## β-phase Si₃N₄ (0001) surface with areal densities of 6.0 NH₂/nm² and 6.0 NH/nm², band of the wag of NH2 bonded to Hf (mixed with the torsion of NH2 bonded to Hf; 3 modes per cell) at the reacting site after the step N-HfCl(NH2)2* + NH3 → N-Hf(NH2)3* + HCl (earlier: HfCl4 binds at N-H and loses Cl as HCl, then NH3 replaces the grafted group's Cl with NH2, releasing HCl (twice)), 1.5 nm² cell
GGA-PBEsol results
remark: not checked against measurements; the product may have lower forms; less sure, as it couples to atoms that were held
infrared intensity (per cell, field normal to the surface): 24 km/mol

## fluorinated monoclinic ZrO₂(001), with 7.5 bridging F per nm², after replacing 1.9 O per nm² by 2 F each, reaction O(surface) + 2 HF(g) → 2 F(surface) + H2O(g), 1.07 nm² cell
HSE06//r2SCAN+rVV10 results
remark: not checked against measurements; a rebuilt layer, which a real surface needn't reach
mean reaction energy (from zero up to this coverage): -1.56 eV
mean reaction energy (from 0.9 per nm² up to this coverage): -1.52 eV

## cubic boron nitride, S_N-V_B associate, charge -2, atom: N with 3 B at 1.47 Å, 1.7 Å from the defect
PBEsol ΔSCF on r2SCAN geometries results
remark: such values missed their lab check
core-level N 1s binding-energy shift (relative to the perfect crystal): -3.49 eV

## zincblende silicon carbide, B_Si-C_Si associate, 3C polytype, charge 0, spin 1/2, about Cs symmetry, nucleus: Si with 4 C at 1.88 to 1.92 Å, 4.32 Å from the atom with the most spin
HSE results
net spin on the atom (in its Voronoi cell): 0.010 electrons
net s spin on the atom (in its PAW sphere): 0.001 electrons
net p spin on the atom (in its PAW sphere): 0.005 electrons
net d spin on the atom (in its PAW sphere): 0.001 electrons

## OH-terminated α-cristobalite SiO₂(101) with 4.9 single Si-OH groups per nm², loss peak (mostly the O-H stretch of OH bonded to Si) in the infrared difference spectrum (after less before, reacting groups only, field normal to the surface, 20 cm-1 line width) of the step O-SiMe3* + Sn(NMe2)4 → O-Sn(NMe2)3* + SiMe3(NMe2) (earlier: SiMe3(NMe2) binds at O-H and loses NMe2 as HNMe2), 1.6 nm² cell
r2SCAN+rVV10 results
remark: such values missed their lab check in r2SCAN+rVV10; the product may have lower forms
harmonic wavenumber: 3783 cm-1

## m-hafnium oxide, Sn_Hf-Ti_Hf associate, charge -1, spin 1/2, about C1 symmetry, nucleus: O with 3 Hf at 2.11 to 2.22 Å and 1 Ti at 2.19 Å, 2.19 Å from the atom with the most spin
r2SCAN on HSE06 geometries results
remark: in a test radical the isotropic part was over 25% off the all-electron value
isotropic ¹⁷O hyperfine coupling a: -0.48 MHz
axial ¹⁷O hyperfine coupling b (A∥ = a + 2b): -2.06 MHz

## chlorine substituting for oxygen in amorphous InGaZnO₄ generated with a cooling rate of 270 K/ps, at an O site originally bonded to Ga at 1.82 Å, Ga at 1.84 Å, In at 2.31 Å
HSE results
remark: a learned potential made the glass; not checked against measurements; one site in one model; one of its charges may have a lower form; may include the glass's own relaxation; includes a lasting rearrangement of the glass
transition level below conduction band (+1/-1): -0.30 eV

## amorphous In-Zn-O with In:Zn = 2:1, O atom (bonded to 3 In; 3.39 Å from the defect) at an O vacancy holding one H (charge +1; as H on metal; the missing O was bonded to 4 In; nearest metals In at 1.9 Å, In at 2.4 Å, In at 2.4 Å, In at 2.8 Å and Zn at 3.5 Å)
LAK on r2SCAN geometries results
remark: such values missed their lab check; a learned potential made the glass
quadrupole coupling C_Q of ¹⁷O: 4.93 MHz